crystal & space group & system & method & remark & result \\
\hline
tetragonal RhAu & I4$_1$/amd, no. 141 & on the lattice of RhPt & PET-OMat-S (machine-learned potential) & - & lowest zone-center optical phonon frequency (negative if imaginary) 140.1 1/cm \\
tetragonal Al$_4$NPAs$_2$ & P$\bar{4}$2m, no. 111 & -1% biaxial strain in the (001) plane & DFT-HSE06 & without LO-TO splitting & highest optical phonon frequency at Γ 520 1/cm \\
rhombohedral Cd$_4$ZnSSe$_4$ & R3m, no. 160 & - & MACE-MPA-0 (machine-learned potential) & - & V/N 28 Å³/atom \\
AlIn3P4 & P-43m & -2% uniaxial strain along [111] & DFT-r2SCAN & - & V/N 24 Å³/atom \\